First-principles data

Rh6Sn5B2 (P-62m), (0001) surface, ending in Sn2B over 3 Rh and, on the other side, ending in 3 Rh over Sn3B
functional: DFT (r2SCAN)
averaged surface energy E<sub>surf</sub>: 1.97 J m⁻²
isotropic part of the mean tensile surface stress: 0.1 N/m

Nb<sub>4</sub>Sr<sub>5</sub>O<sub>15</sub>(01-11) surface (P-3c1), terminated by SrO<sub>2</sub> (out of SrO<sub>3</sub>) over SrO, O (out of SrO<sub>3</sub>) and O and, on the other side, terminated by SrO<sub>2</sub> (out of SrO<sub>3</sub>) over O (out of SrO<sub>3</sub>) and O
functional: DFT (r2SCAN)
averaged surface energy E<sub>surf</sub>: 1.08 J m⁻²
energy of filled surface states above the top of the valence band: 0.22 eV
isotropic part of the mean tensile surface stress: 0.4 N/m

Eu<sub>2</sub>PI(10-11) surface (R-3m), terminated by I over Eu and, on the other side, terminated by Eu over P
functional: r²SCAN+rVV10
averaged surface energy E<sub>surf</sub>: 0.84 J m⁻²
isotropic part of the mean tensile surface stress: 0.3 N/m

cubic perovskite MnKF<sub>3</sub>(100) surface, terminated by KF over MnF<sub>2</sub> and, on the other side, terminated by MnF<sub>2</sub> over KF
functional: r²SCAN+U
averaged surface energy E<sub>surf</sub>: 0.48 J m⁻²
energy of filled surface states above the top of the valence band: 0.27 eV
E<sub>CBM</sub> − E<sub>SS</sub> (lowest unoccupied surface state): 0.44 eV
isotropic part of the mean tensile surface stress: 0.9 N/m

In<sub>4</sub>Ni<sub>4</sub>Ca<sub>3</sub>(100) surface (I-43m), terminated by 2 Ni over 2 In and, on the other side, terminated by 3 Ca over 2 Ni
functional: DFT (r2SCAN)
averaged surface energy E<sub>surf</sub>: 1.19 J m⁻²
isotropic part of the mean tensile surface stress: 0.2 N/m

Mn<sub>8</sub>La<sub>21</sub>C<sub>12</sub>Sb<sub>7</sub>(111) surface (Fm-3m), terminated by Mn over 3 C and, on the other side, terminated by La over Mn
functional: DFT (r2SCAN)
averaged surface energy E<sub>surf</sub>: 0.96 J m⁻²
isotropic part of the mean tensile surface stress: 0.8 N/m

In<sub>7</sub>MgBa<sub>2</sub>(001) surface (P-4m2), terminated by a half layer of Ba over In
functional: DFT (r2SCAN)
averaged surface energy E<sub>surf</sub>: 0.74 J m⁻²
isotropic part of the mean tensile surface stress: 0.8 N/m

VSn2 (Fddd), (001) surface, ending in half a plane of Sn over Sn and V and, on the other side, ending in half a plane of Sn over Sn and 2 V
functional: DFT (r2SCAN)
averaged surface energy E<sub>surf</sub>: 0.92 J m⁻²
isotropic part of the mean tensile surface stress: 0.7 N/m

ordered Zr<sub>0.125</sub>Ti<sub>0.875</sub>N(110) surface (Fm-3m), terminated by Ti<sub>4</sub>N<sub>4</sub> over ZrTi<sub>3</sub>N<sub>4</sub> and, on the other side, terminated by ZrTi<sub>3</sub>N<sub>4</sub> over Ti<sub>4</sub>N<sub>4</sub>
functional: DFT (r2SCAN)
averaged surface energy E<sub>surf</sub>: 2.89 J m⁻²
isotropic part of the mean tensile surface stress: 1.1 N/m

Mo<sub>2</sub>MgSi<sub>2</sub>(110) surface (P4/mbm), terminated by a half layer of Mg over Mo
functional: DFT (r2SCAN)
averaged surface energy E<sub>surf</sub>: 2.27 J m⁻²
isotropic part of the mean tensile surface stress: 1.7 N/m

GaPdHo(100) surface (Pnma), terminated by a half layer of Ho over Ho and, on the other side, terminated by a half layer of Ho over Ga
functional: DFT (r2SCAN)
averaged surface energy E<sub>surf</sub>: 1.43 J m⁻²
isotropic part of the mean tensile surface stress: 0.6 N/m

NbCu<sub>3</sub>SeS<sub>3</sub>(10-11) surface (R3m), terminated by a half layer of Cu over 2 S and, on the other side, terminated by a half layer of Cu over Se
functional: DFT (r2SCAN)
averaged surface energy E<sub>surf</sub>: 0.49 J m⁻²
E<sub>CBM</sub> − E<sub>SS</sub> (lowest unoccupied surface state): 0.21 eV
isotropic part of the mean tensile surface stress: -0.1 N/m

SnTi<sub>3</sub>C(001) surface (Cmcm), terminated by Ti over C and, on the other side, terminated by TiSn over Ti
functional: DFT (r2SCAN)
averaged surface energy E<sub>surf</sub>: 2.01 J m⁻²
isotropic part of the mean tensile surface stress: 3.0 N/m

TaTi<sub>3</sub>O<sub>8</sub>(001) surface (P2), terminated by 2 O over Ti and Ta and, on the other side, terminated by 2 O over Ti, Ti, 2 O, 2 O and Ta
functional: DFT (r2SCAN)
averaged surface energy E<sub>surf</sub>: 1.43 J m⁻²
isotropic part of the mean tensile surface stress: 0.7 N/m

Ga<sub>2</sub>Au<sub>2</sub>MgSr(10-10) surface (P-3m1), terminated by a half layer of SrMg over AuGa
functional: DFT (r2SCAN)
averaged surface energy E<sub>surf</sub>: 1.09 J m⁻²
isotropic part of the mean tensile surface stress: 0.4 N/m

PdLa<sub>2</sub>As<sub>2</sub>(0001) surface (P6<sub>3</sub>/mmc), terminated by a half layer of La over As and, on the other side, terminated by a half layer of La over PdAs
functional: r²SCAN+rVV10
averaged surface energy E<sub>surf</sub>: 1.59 J m⁻²
isotropic part of the mean tensile surface stress: 0.0 N/m

luzonite-type In3GaAs4 (P-43m), (110) surface, ending in InGaAs2 over As and, on the other side, ending in As over 2 In
functional: r²SCAN+rVV10
averaged surface energy E<sub>surf</sub>: 0.71 J m⁻²
isotropic part of the mean tensile surface stress: 0.6 N/m

Cs<sub>3</sub>As<sub>5</sub>O<sub>9</sub>(11-20) surface (P31m), terminated by 2 Cs over 2 O and, on the other side, terminated by As over O
functional: DFT (r2SCAN)
averaged surface energy E<sub>surf</sub>: 0.42 J m⁻²
energy of filled surface states above the top of the valence band: 0.30 eV
E<sub>CBM</sub> − E<sub>SS</sub> (lowest unoccupied surface state): 1.71 eV
isotropic part of the mean tensile surface stress: -0.1 N/m

LuB<sub>2</sub>C<sub>2</sub>(101) surface (P4/mbm), terminated by Lu over BC and, on the other side, terminated by BC over BC
functional: DFT (r2SCAN)
averaged surface energy E<sub>surf</sub>: 1.92 J m⁻²
isotropic part of the mean tensile surface stress: 1.7 N/m

RuRhBaO<sub>6</sub>(10-10) surface (P312), terminated by BaO<sub>2</sub> over Ru and, on the other side, terminated by Rh over 2 O
functional: DFT (r2SCAN)
averaged surface energy E<sub>surf</sub>: 1.11 J m⁻²
isotropic part of the mean tensile surface stress: -0.6 N/m

Th3P4-type La<sub>3</sub>Te<sub>4</sub>(211) surface, terminated by a half layer of Te over Te and La
functional: r²SCAN+rVV10
averaged surface energy E<sub>surf</sub>: 0.69 J m⁻²
isotropic part of the mean tensile surface stress: 0.8 N/m

Mn3Sn2Ge (P6/mmm), (0001) surface, ending in Mn3Ge over 2 Sn and, on the other side, ending in 2 Sn over Mn3Ge
functional: DFT (r2SCAN)
averaged surface energy E<sub>surf</sub>: 0.95 J m⁻²
isotropic part of the mean tensile surface stress: 0.3 N/m

AlAgZr(10-10) surface (P-6m2), terminated by Ag over Al and, on the other side, terminated by Zr over Al
functional: DFT (r2SCAN)
averaged surface energy E<sub>surf</sub>: 1.86 J m⁻²
isotropic part of the mean tensile surface stress: 1.1 N/m

D022 Ni<sub>3</sub>V(101) surface, terminated by Ni over Ni and V and, on the other side, terminated by Ni over V
functional: DFT (r2SCAN)
averaged surface energy E<sub>surf</sub>: 3.18 J m⁻²
isotropic part of the mean tensile surface stress: 2.8 N/m

Al<sub>12</sub>CoMn(011) surface (Amm2), terminated by Al over 2 Al, 2 Al, Al and Mn and, on the other side, terminated by Al over 2 Al, 2 Al, Al and Co
functional: DFT (r2SCAN)
averaged surface energy E<sub>surf</sub>: 1.27 J m⁻²
isotropic part of the mean tensile surface stress: 1.9 N/m

ZnNi<sub>4</sub>Zr(111) surface (F-43m), terminated by Zn over Ni and, on the other side, terminated by 3 Ni over Zr
functional: DFT (r2SCAN)
averaged surface energy E<sub>surf</sub>: 2.14 J m⁻²
isotropic part of the mean tensile surface stress: 1.3 N/m

CdZnSeS (P3m1), (10-10) surface, ending in CdSe over ZnS and, on the other side, ending in ZnS over CdSe
functional: DFT (r2SCAN)
averaged surface energy E<sub>surf</sub>: 0.39 J m⁻²
isotropic part of the mean tensile surface stress: 0.2 N/m

Ni<sub>5</sub>Fe(001) surface (Cmmm), terminated by 3 Ni over FeNi<sub>2</sub> and, on the other side, terminated by FeNi<sub>2</sub> over 3 Ni
functional: DFT (r2SCAN)
averaged surface energy E<sub>surf</sub>: 2.60 J m⁻²
isotropic part of the mean tensile surface stress: 2.3 N/m

Pb<sub>3</sub>Zr<sub>5</sub>Se(0001) surface (P6<sub>3</sub>/mcm), terminated by Zr<sub>2</sub>Se over Zr<sub>3</sub>Pb<sub>3</sub> and, on the other side, terminated by Zr<sub>3</sub>Pb<sub>3</sub> over Zr<sub>2</sub>Se
functional: DFT (r2SCAN)
averaged surface energy E<sub>surf</sub>: 1.32 J m⁻²
isotropic part of the mean tensile surface stress: 1.1 N/m

RhRu<sub>2</sub>YB<sub>2</sub>(001) surface (Cmmm), terminated by YB<sub>2</sub> over Ru<sub>2</sub>Rh and, on the other side, terminated by Ru<sub>2</sub>Rh over YB<sub>2</sub>
functional: DFT (r2SCAN)
averaged surface energy E<sub>surf</sub>: 2.67 J m⁻²
isotropic part of the mean tensile surface stress: -0.8 N/m

Y3InO (Pm-3m), (100) surface, ending in YIn over Y2O and, on the other side, ending in Y2O over YIn
functional: DFT (r2SCAN)
averaged surface energy E<sub>surf</sub>: 1.04 J m⁻²
isotropic part of the mean tensile surface stress: 1.9 N/m

Cd<sub>2</sub>Ge<sub>2</sub>As<sub>3</sub>P(11-1) surface (C2), terminated by P over CdGe and, on the other side, terminated by As over Ge
functional: r²SCAN+rVV10
averaged surface energy E<sub>surf</sub>: 0.74 J m⁻²
isotropic part of the mean tensile surface stress: 0.9 N/m